Simulation summary

Crystal & Space group & Functional & Result \\
\hline
F$_4$LiTi & I4$_1$md, tetragonal & r2SCAN+rVV10 & maximum local magnetic moment 0.69 μ_B; saturation magnetic polarisation J$_s$ 0.18 T; energy change from FM to the most stable non-FM ordering 4 meV per magnetic atom \\
BRh$_6$V$_2$ & Fm$\bar{3}$m, cubic & DFT (r2SCAN) & maximum local magnetic moment 1.47 μ_B; saturation magnetic polarisation J$_s$ 0.00 T; spin polarization ratio at the Fermi energy (absolute value) 0.0 %; energy change from FM to the most stable non-FM ordering -6 meV per magnetic atom \\